Computed values

With HSE06, we obtain for orthorhombic ordered Co$_{2}$HfSi$_{0.5}$Ge$_{1.5}$ [Amm2] a formation energy of -0.35 eV/atom. Calculations on a two-dimensional crystal of rhombohedral GeTe$_{3}$Ti [R-3] (number of layers: 1) with LDA (remark: doubtful) yield a work function of 4.67 eV. With N12, we obtain for the (11-20) surface plane of rhombohedral MgPbS$_{2}$ [R-3m] (thickness t = 5.8 Å) an ionization potential of 4.11 eV. With PET-OMAD-S (machine-learned potential), we obtain for orthorhombic C$_{4}$NbScTiZr [Imma] a shear modulus (Hill average) of 151.9 GPa, a Young's modulus (Hill average) of 371.6 GPa, a highest zone-centre vibration of the computed cell of 715.7 cm⁻¹, an energy of mixing from ScZr2NbC4 and ScTi2NbC4 in the Imma structure of 37.32 meV/atom, a Poisson's ratio (Hill average) of 0.223 and a longitudinal speed of sound in a polycrystal of 8.487 km/s. With HSE06, we obtain for $\mathrm{W_{Mo}}$ in cubic Mo$_{3}$Zn [Pm-3n] (1 out of 24) a density of states within about 0.4 eV of the Fermi level of 0.515 states/eV per atom. Calculations on Al8SiCN4S2 [Amm2] with HSE06 (remark: doubtful: it includes the strain energy of another functional's geometry) yield a formation energy of -0.76 eV/atom. With HSE06, we obtain for the (010) surface plane of monoclinic O$_{7}$Y$_{2}$Zr$_{2}$ [C2/m] (thickness t = 14.1 Å) a calculated smallest direct gap of 5.253 eV. With r²SCAN+D3(BJ), we obtain for neutral $\mathrm{V_{Ga}}$ (site 2 of 2) in tetragonal Ga$_{2}$Ge$_{3}$N$_{8}$Zn$_{3}$ [P-4] (32 atoms per supercell) a calculated widest gap near the Fermi level of 1.280 eV and a calculated gap between filled and empty levels of 0.000 eV. With HSE06, we obtain for a slab model of the (100) surface of LaMg$_{2}$Zn$_{2}$ (~9 Å thick, indexed on the ordered crystal's axes) a density of states within about 0.2 eV of the Fermi level of 0.616 states/eV per atom. With PET-OMAD-S (machine-learned potential), we obtain for Hg substituting for In in In2Ga3As4Sb [F222] (1 in 6) a substitution energy of 0.54 eV. Calculations on Ag4Au2Cu [Immm] with HSE06 yield a calculated band gap of 0.00 eV. Calculations on monoclinic Al$_{2}$Ca$_{2}$MgTl$_{4}$ [C2/m] with LDA yield a formation energy of -0.24 eV/atom. Calculations on the (110) surface plane of tetragonal CoTi$_{2}$Zn [P4/mmm] (thickness t = 4.2 Å) with r2SCAN yield a density of states within about 0.2 eV of the Fermi level of 1.160 states/eV per atom. With HSE06, we obtain for $\mathrm{S_{O}}$ (5-fold site) in 6H hexagonal perovskite Ba$_{3}$O$_{9}$SrTa$_{2}$ (1 out of 18) a calculated widest gap near the Fermi level of 4.293 eV and a calculated gap between filled and empty levels of 4.293 eV. With r²SCAN+D3(BJ), we obtain for $\mathrm{Sb_{Nb}}$ (site 1 of 2) in hexagonal NbSe$_{2}$ [P6$_{3}$/mmc] (1 out of 12) a density of states within about 0.4 eV of the Fermi level of 0.593 states/eV per atom. Calculations on tetragonal Br$_{5}$Cs$_{2}$MoO [I4mm] with PBEsol yield a magnetic moment of 0.11 μB/atom. Calculations on neutral $\mathrm{V_{Ir}}$ in tetragonal BIr$_{2}$Zn$_{2}$ [P4/mbm] (40 atoms per supercell) with HSE06 yield a density of states within about 0.4 eV of the Fermi level of 0.235 states/eV per atom. With LDA, we obtain for neutral $\mathrm{V_{P}}$ (site 4 of 4) in triclinic ordered Ga$_{0.125}$Al$_{0.875}$P$_{0.5}$As$_{0.5}$ [P1] (32-atom supercell, referenced to the pure elements) (remark: doubtful: it includes the strain energy of another functional's geometry) a formation energy of 3.76 eV. With PBEsol, we obtain for C substituting for N (next to 2 Ge and 2 Si) in SnGe2Si3N8 [Imm2] (1 in 16) (remark: doubtful) a net spin moment of the cell of 0.500 μB and a largest spin moment on one atom of 0.144 μB. Calculations on the (11-20) surface of Nb2WMoC4 [P3m1] (5.9 Å film) with HSE06 yield a calculated band gap of 0.00 eV. Calculations on the (001) surface plane of monoclinic BaO$_{4}$Te [P2$_{1}$/c] (thickness t = 13.5 Å) with HSE06 yield a calculated band gap of 4.29 eV. Calculations on $\mathrm{P_{S}}$ (site 3 of 4) in triclinic AgAsRb$_{2}$S$_{4}$ [P-1] (1 out of 16) with HSE06 yield a lattice constant a of 6.866 Å, a lattice constant b of 7.067 Å, a lattice constant c of 11.31 Å, a mean distance from the doped site to its 2 nearest neighbours of 2.353 Å and a change in volume per atom of 0.288 %. With r²SCAN+SOC, we obtain for In5P2AsSb2 [Imm2] (remark: doubtful: it includes the strain energy of another functional's geometry) a formation energy of -0.30 eV/atom. Calculations on trigonal Au$_{2}$CNV$_{4}$ [P-3m1] with r2SCAN yield a formation energy of -0.61 eV/atom.